Cs1 Li1 Mn1 Te2 (I-4m2), (001) plane strained biaxially by -1.6% by LDA+U+SOC (remark: not the ground state) => net magnetization 1.00 μB/atom
Zn2TiO4 (C2/m) by DFT-HSE06 => calculated band gap E_g 3.95 eV; vs measured: Zn2TiO4 (cubic inverse spinel, Fd-3m): optical gap 3.56 eV (direct Tauc plot, phase assigned within multiphase powder, diffuse reflectance Tauc plot)
Au3 Ba1 Pt2 (Cmmm) by DFT-PBEsol => bulk modulus B 132 GPa
Hf1 S4 Se2 Sn2 (P-3m1) by r2SCAN+D3(BJ) (remark: without LO-TO splitting) => highest phonon wavenumber at q = 0 (without LO–TO splitting) 340 cm⁻¹
Cu2 O1 Rb2 Se1 (Amm2) by DFT-PBEsol => electron effective mass m* 0.45 m_e
Ga2 In3 P2 Sb3 (R3m), under uniaxial strain of +0.5% in the [0001] direction by DFT-HSE06 => E(ε) − E(0) 0.223 meV/atom, uniaxial tensile stress (negative in compression) 0.496 GPa
Ca2 In2 O5 (I-42m) by DFT-PBEsol (remark: without LO-TO splitting) => highest phonon wavenumber at q = 0 (without LO–TO splitting) 643 cm⁻¹
C1 Lu3 (Immm) by DFT-HSE06 => E_f -0.26 eV atom⁻¹
Ta1 Zr5 (P-62m) by LDA (VWN) => density of states within about 0.2 eV of the Fermi energy 1.367 states/eV per atom
Cd1 Mg1 O2 (I-42d) by DFT-r2SCAN => electron effective mass m* 0.27 m_e
Ga2BP3 (P3m1), -2.25% biaxial strain in the (0001) plane by DFT-r2SCAN => perpendicular strain ε_⊥ along the (0001) normal 0.860 %
Rb4 S1 Se1 (P4/mmm) by PBEsol+D3(BJ) => E_f -1.14 eV atom⁻¹
Cd1 Mg1 S1 Te1 (R3m) by DFT-HSE06 => mean atomic volume 28.9 Å³ per atom
Co1 Fe3 Mn2 (P4/mmm) by DFT-PBEsol (remark: doubtful) => bulk modulus B 214 GPa
Al1 Au1 O1 Se1 (Cmme) by DFT-HSE06 => lowest optical phonon frequency at Γ (imaginary shown as negative) -153.6 cm⁻¹
Cr1 Mo2 S2 Se4 (P3m1), (0001) plane strained biaxially by -2% by LDA+U (remark: not the ground state; doubtful) => E(ε) − E(0) 11.26 meV/atom, average in-plane stress (σ_xx + σ_yy)/2 (tensile > 0) -4.929 GPa